{"compound": "TmPd2Sn", "space_group": "Fm-3m", "method": "r2SCAN", "mean density of states in a window of roughly ±0.2 eV centred on EF [states/eV per atom]": 2.395, "average electron speed at the Fermi level [10⁵ m/s]": 1.536, "spin polarisation in the vicinity of the Fermi level [%]": -82.15, "maximum local spin moment [Bohr magnetons]": 1.597}
{"compound": "HfB", "space_group": "Cmcm", "system": "(001) surface, 8.0 Å film", "method": "PBEsol", "mean density of states in a window of roughly ±0.2 eV centred on EF [states/eV per atom]": 0.555}
{"compound": "orthorhombic Ta2Si(100) surface", "space_group": "#62", "system": "6.7 Å thick layer", "method": "MS-PBEl", "mean density of states in a window of roughly ±0.2 eV centred on EF [states/eV per atom]": 0.728}
{"compound": "hexagonal La2Zn6Ge3(10-10) surface", "space_group": "#189", "system": "6.6 Å thick layer", "method": "r2SCAN", "remark": "doubtful", "mean density of states in a window of roughly ±0.2 eV centred on EF [states/eV per atom]": 0.390}
{"compound": "orthorhombic Ag2In(010) surface", "space_group": "#62", "system": "4.2 Å thick layer", "method": "r2SCAN", "remark": "doubtful", "mean density of states in a window of roughly ±0.2 eV centred on EF [states/eV per atom]": 0.261}
{"compound": "orthorhombic Rh3In(100) surface", "space_group": "#59", "system": "4.5 Å thick layer", "method": "PBEsol", "mean density of states in a window of roughly ±0.2 eV centred on EF [states/eV per atom]": 1.159}
{"compound": "Mn2Co4Ga2C", "space_group": "I4/mmm", "system": "(101) surface, 4.2 Å film", "method": "PBEsol", "mean density of states in a window of roughly ±0.2 eV centred on EF [states/eV per atom]": 1.058, "spin polarisation in the vicinity of the Fermi level [%]": -50.98, "maximum local spin moment [Bohr magnetons]": 2.912}
{"compound": "AlNbC2", "space_group": "R-3m", "method": "vdW-DF-cx", "mean density of states in a window of roughly ±0.2 eV centred on EF [states/eV per atom]": 0.190, "average electron speed at the Fermi level [10⁵ m/s]": 6.652}